Calculated properties

Crystal  Symmetry  Theory  Calculated energy gap [eV]
monoclinic Cl6Mg2Ru  C2/m  G0W0 with spin-orbit coupling  4.1
MgAl10O16  R3m  an optimally tuned hybrid  8.4